[HSE06] RbSr2TaO5 in #71, (100) facet, d_slab = 8.0 Å: ionization potential (IP) = 4.45 eV
[r2SCAN] Hf2PdNiSi4 in #6, Ge dopant on a Si site (site 4 of 4), 1-in-16 replacement: energy of substitution = 0.11 eV
[r2SCAN+SOC] Y3Au2Ag3 in #189: D(E) averaged from about 0.2 eV below to about 0.2 eV above EF = 0.519 states/eV per atom
[MACE-MPA-0 (machine-learned potential)] orthorhombic silver aluminate, P dopant on an O site (3-fold site), 1-in-16 replacement: energy of substitution = 4.41 eV
[HSE06] Cd4HgZnTe6 in #146, neutral Hg-on-Te antisite defect (next to 3 Cd and 1 Zn), 24-atom supercell, elemental reference states: ΔEf = 2.83 eV
[HSE06] ordered HfTa0.5Nb0.5Ge in #71, (001) facet, d_slab = 7.3 Å: calculated E_gap = 0.00 eV
[PET-OMat-S (machine-learned potential)] TiV3Ru2Si4 in Amm2: average volume per atom = 13.9 Å³/atom
[HISS] Fe5Ir in P4/mmm: net magnetic moment μ = 2.65 Bohr magnetons per atom